HSE06 gives B on Al's site next to O on N's site in wurtzite AlN in P63mc (charge 0, spin 1/2, about Cs symmetry, nucleus: Al with 4 N at 1.87 to 1.90 Å, 4.82 Å from the atom with the most spin, mean of 2 alike) (remark: the isotropic part lacks core polarization) a ²⁷Al isotropic hyperfine coupling constant of 15.8 MHz and a ²⁷Al anisotropic hyperfine constant b (A∥ = a + 2b) of 0.83 MHz.